Simulation summary

In substituting for Ge in CaCo2SiGe (I4mm) (20% In) was studied in r2SCAN meta-GGA, where its near-Fermi-level density of states (DOS, window half-width ≈ 0.4 eV) equals 0.451 states/eV per atom. Within DFT (PBEsol), an Al-for-Co substitution (AlCo) in tetragonal Co2AuTe4 (I41/amd) (1 of 8 replaced) is found to have a near-Fermi-level density of states (DOS, window half-width ≈ 0.4 eV) of 0.466 states/eV per atom. Within revTPSS, In substituting for Pt (next to 6 Se) in PtSeTe (C2/m) (12.5% In) is found to have a near-Fermi-level density of states (DOS, window half-width ≈ 0.4 eV) of 0.280 states/eV per atom. Within DFT (PBEsol), a Pd-for-Co substitution (PdCo) in Heusler MnCo2Si (1 of 16 replaced) is found to have a near-Fermi-level density of states (DOS, window half-width ≈ 0.4 eV) of 0.410 states/eV per atom, a spin polarization near the Fermi level of 38.11 %, a total spin moment ms of the cell of 40.99 μ_B and a highest spin moment of any atom of 3.029 μ_B. trigonal Ni2SbTe3 (P-3m1) was studied in r2SCAN meta-GGA, where its near-Fermi-level density of states (DOS, window half-width ≈ 0.4 eV) equals 0.493 states/eV per atom. tetragonal MgHfZn2 (P4/mmm) was studied in SCAN, where its near-Fermi-level density of states (DOS, window half-width ≈ 0.4 eV) equals 0.357 states/eV per atom. A F-for-O substitution (F_O) (site 1 of 4) in orthorhombic Nb2TiVO8 (Imm2) (1 of 24 replaced) was studied in r2SCAN meta-GGA, where its near-Fermi-level density of states (DOS, window half-width ≈ 0.4 eV) equals 0.312 states/eV per atom, its spin polarization near the Fermi level equals 65.84 %, its total spin moment ms of the cell equals 10 μ_B and its highest spin moment of any atom equals 1.955 μ_B. orthorhombic FePdNi2B2 (Fmm2) was studied in DFT (PBEsol), where its near-Fermi-level density of states (DOS, window half-width ≈ 0.4 eV) equals 0.767 states/eV per atom, its spin polarization near the Fermi level equals -27.24 % and its highest spin moment of any atom equals 1.876 μ_B. monoclinic Au3O4 (P21/c) was studied in r²SCAN-L, where its near-Fermi-level density of states (DOS, window half-width ≈ 0.4 eV) equals 0.377 states/eV per atom. Within rMS-RPBEl, a Pb-for-Ir substitution (Pb_Ir) in A15 V3Ir (Pm-3n) (25% Pb-doped) is found to have a near-Fermi-level density of states (DOS, window half-width ≈ 0.4 eV) of 0.961 states/eV per atom. Within r²SCAN+SOC, rhombohedral ScInTe2 (R3m) (remark: doubtful: the average over energy may be far from the value at the Fermi level itself, and can even change the other way) is found to have a near-Fermi-level density of states (DOS, window half-width ≈ 0.4 eV) of 0.234 states/eV per atom. Neutral N at an interstitial site (N_i) in monoclinic Cu2RhSe4 (P2/m) (28-atom supercell) was studied in HISS, where its near-Fermi-level density of states (DOS, window half-width ≈ 0.4 eV) equals 0.272 states/eV per atom. Within r²SCAN+rVV10, a Re-for-Y substitution (ReY) in AlB2-type YSi2 (25% Re-doped) is found to have a near-Fermi-level density of states (DOS, window half-width ≈ 0.4 eV) of 0.385 states/eV per atom. Within r2SCAN meta-GGA, the neutral Ag vacancy (VAg) in monoclinic SrY2Ag2Al7 (C2/m) (36-atom supercell) is found to have a near-Fermi-level density of states (DOS, window half-width ≈ 0.4 eV) of 0.408 states/eV per atom. Within HSE06 hybrid DFT, tetragonal Fe3Pt4Cu (P4/mmm) is found to have a near-Fermi-level density of states (DOS, window half-width ≈ 0.4 eV) of 0.427 states/eV per atom, a spin polarization near the Fermi level of -47.72 % and a highest spin moment of any atom of 3.546 μ_B. Within r2SCAN meta-GGA, the neutral Al vacancy (VAl) in trigonal Sr3TiAl2O9 (P-3m1) (45-atom supercell) is found to have a near-Fermi-level density of states (DOS, window half-width ≈ 0.4 eV) of 0.707 states/eV per atom. Within r2SCAN meta-GGA, hexagonal SrPd2Ga (P63/mmc) is found to have a near-Fermi-level density of states (DOS, window half-width ≈ 0.4 eV) of 0.435 states/eV per atom. Within r2SCAN meta-GGA, TiRu6Si5 (Cmmm) is found to have a near-Fermi-level density of states (DOS, window half-width ≈ 0.4 eV) of 0.171 states/eV per atom. Within DFT (PBEsol), a Pd-for-Sn substitution (Pd_Sn) in A15 V3Sn (1 of 8 replaced) is found to have a near-Fermi-level density of states (DOS, window half-width ≈ 0.4 eV) of 1.303 states/eV per atom. The neutral Ti vacancy (VTi) in orthorhombic TiMo5PtAl (Pmm2) (32-atom supercell) was studied in r2SCAN meta-GGA, where its near-Fermi-level density of states (DOS, window half-width ≈ 0.4 eV) equals 0.862 states/eV per atom. Ti substituting for Mo in MoNi5 (F-43m) (1 in 4) was studied in PBEsol+SOC, where its near-Fermi-level density of states (DOS, window half-width ≈ 0.4 eV) equals 0.965 states/eV per atom. Within r²SCAN+SOC, Zn substituting for Nb in Nb (Im-3m) (1 in 32) is found to have a near-Fermi-level density of states (DOS, window half-width ≈ 0.4 eV) of 1.288 states/eV per atom. Within DFT (PBEsol), the neutral Pt vacancy (VPt) (site 4 of 5) in tetragonal Pt12Pd3Ga (P4/mmm) (32-atom supercell) is found to have a near-Fermi-level density of states (DOS, window half-width ≈ 0.4 eV) of 1.198 states/eV per atom. Within DFT (PBEsol), a neutral H interstitial in BaCuZnAl (R3m) (32-atom cell) is found to have a near-Fermi-level density of states (DOS, window half-width ≈ 0.4 eV) of 0.502 states/eV per atom. Within DFT (PBEsol), the neutral C vacancy (VC) (next to 4 Nb and 2 Ta) in cubic ordered Ta0.25Nb0.75C (Pm-3m) (32-atom supercell) is found to have a near-Fermi-level density of states (DOS, window half-width ≈ 0.4 eV) of 0.365 states/eV per atom. A neutral Ni antisite on the Co site (NiCo) in cubic ZrCoNiZn (F-43m) (32-atom supercell) was studied in r2SCAN meta-GGA (remark: doubtful: the cells may be in different spin or electronic states, so their differences needn't come from the stated change), where its near-Fermi-level density of states (DOS, window half-width ≈ 0.4 eV) equals 0.467 states/eV per atom and its total spin moment ms of the cell equals 8.512 μ_B. Within HSEsol, a neutral Ru antisite on the W site (RuW) in orthorhombic RuWO5 (Pmma) (28-atom supercell) is found to have a near-Fermi-level density of states (DOS, window half-width ≈ 0.4 eV) of 0.180 states/eV per atom. rhombohedral Y3AlS (R-3m) was studied in AM05, where its near-Fermi-level density of states (DOS, window half-width ≈ 0.4 eV) equals 0.577 states/eV per atom. Neutral O at an interstitial site (O_i) in cubic Ti3Si (Pm-3n) (32-atom supercell) was studied in r2SCAN meta-GGA, where its near-Fermi-level density of states (DOS, window half-width ≈ 0.4 eV) equals 1.213 states/eV per atom. Within HSE06 hybrid DFT, a N-for-O substitution (N_O) (site 2 of 2) in inverse trirutile WV2O6 (4.17% N-doped) (remark: doubtful: the cell isn't fully relaxed) is found to have a near-Fermi-level density of states (DOS, window half-width ≈ 0.4 eV) of 0.000 states/eV per atom, a total spin moment ms of the cell of 15 μ_B and a highest spin moment of any atom of 1.664 μ_B. Within r2SCAN meta-GGA, hexagonal BaAuP (P63/mmc) is found to have a near-Fermi-level density of states (DOS, window half-width ≈ 0.4 eV) of 0.125 states/eV per atom. A neutral Y antisite on the Ag site (YAg) in hexagonal CaY2Ag6 (P6/mmm) (27-atom supercell) was studied in r²SCAN+D3(BJ)-ATM, where its near-Fermi-level density of states (DOS, window half-width ≈ 0.4 eV) equals 0.602 states/eV per atom.